Calculated properties

Crystal & Symmetry & Theory & Remark & Calculated band gap with spin-orbit coupling [eV] \\
\hline
PtTa2C & #166 & DFT-r2SCAN & - & 0.00 \\
SnNi2Ho6 & #71 & DFT-r2SCAN & 4f levels left out & 0.00 \\
NbCrLi4Te2O12 & #1 & DFT-HSE06 & - & 2.76 \\
Pd2AsTe & #14 & DFT-HSE06 & - & 0.00 \\
PtSr2LiO6 & #14 & DFT-r2SCAN & - & 0.00 \\
ZnAgBaSb2 & #119 & r²SCAN+rVV10 & - & 0.00 \\
Ga8PtZr2 & #123 & DFT-r2SCAN & - & 0.00 \\
PdIrSb & #11 & DFT-HSE06 & - & 0.00 \\